Computed values

Formula, Symmetry, Functional, Result
VB2O4, P21, r2SCAN+U, maximum magnetic moment on an individual atom 2.23 μ_B; net magnetization 0.00 T; min(E_non-FM) − EFM -15.3 meV per magnetic atom
GaKSe2, "C2/c, monoclinic", r2SCAN+rVV10, density 3.81 g cm⁻³; E_coh 3.42 eV/atom
Be2MgLi3P3, "I4mm, tetragonal", AFQMC on cohesion (with the RPA's size correction), AFQMC cohesive energy 3.37 eV/atom; correlation share of E_coh 38 %
GeRu2O5, "C2/c, monoclinic", r2SCAN meta-GGA, net spin moment 0.0 μ_B/atom